Relaxed structures from a DFT study of the reaction Zn(C2H5)2* → Zn(C2H5)* + C2H5* on Mo(110) precovered with 10.7 F per nm²

They can include metastable forms and reference structures, such as a clean host or a free molecule. Learned potentials proposed many of the starting structures, and made any amorphous part.

A slab (F12Mo64), relaxed in rev-vdW-DF2 with the first 32 atoms held:
76
Lattice="10.9074 0 0 -3.6358 10.2836 0 0 0 25" pbc="T T F"
Mo 0 0 6
Mo 2.727 0 6
Mo 5.454 0 6
Mo 8.181 0 6
Mo -0.909 2.571 6
Mo 1.818 2.571 6
Mo 4.545 2.571 6
Mo 7.272 2.571 6
Mo -1.818 5.142 6
Mo 0.909 5.142 6
Mo 3.636 5.142 6
Mo 6.363 5.142 6
Mo -2.727 7.713 6
Mo 0 7.713 6
Mo 2.727 7.713 6
Mo 5.454 7.713 6
Mo 0.909 1.285 8.226
Mo 3.636 1.285 8.226
Mo 6.363 1.285 8.226
Mo 9.089 1.285 8.226
Mo 0 3.856 8.226
Mo 2.727 3.856 8.226
Mo 5.454 3.856 8.226
Mo 8.181 3.856 8.226
Mo -0.909 6.427 8.226
Mo 1.818 6.427 8.226
Mo 4.545 6.427 8.226
Mo 7.272 6.427 8.226
Mo -1.818 8.998 8.226
Mo 0.909 8.998 8.226
Mo 3.636 8.998 8.226
Mo 6.363 8.998 8.226
Mo 5.459 0.004 10.446
Mo 1.814 2.586 10.433
Mo 7.278 2.563 10.413
Mo 2.747 7.71 10.421
Mo 5.484 7.705 10.431
Mo 4.556 10.277 10.421
Mo 4.554 2.592 10.456
Mo 9.988 2.551 10.467
Mo -1.807 5.128 10.496
Mo 0.937 5.113 10.524
Mo 3.643 5.144 10.53
Mo 6.363 5.153 10.478
Mo -2.725 7.709 10.464
Mo 0.024 7.722 10.452
Mo -3.612 10.266 10.502
Mo -0.887 10.265 10.507
Mo 3.715 8.951 12.527
Mo 6.433 1.161 12.609
Mo 0.923 1.302 12.583
Mo 3.544 1.31 12.602
Mo 8.946 1.307 12.636
Mo 5.558 3.712 12.581
Mo 8.153 3.849 12.643
Mo -0.97 6.409 12.579
Mo 1.815 6.513 12.638
Mo 6.38 8.991 12.623
Mo 0.165 3.683 12.735
Mo 7.208 6.369 12.695
Mo 4.562 6.548 12.715
Mo -1.662 8.86 12.706
Mo 1.093 8.899 12.708
Mo 2.811 3.687 12.808
F 10.285 0.431 14.024
F 2.115 0.455 14.085
F 4.895 0.622 14.074
F 9.426 3.007 14.119
F 8.529 5.531 14.116
F 3.111 5.744 14.084
F 0.363 5.778 14.056
F 7.666 8.25 14.128
F 4.398 3.581 14.291
F 5.838 6.25 14.318
F -0.237 8.507 14.281
F 1.475 3.497 14.407
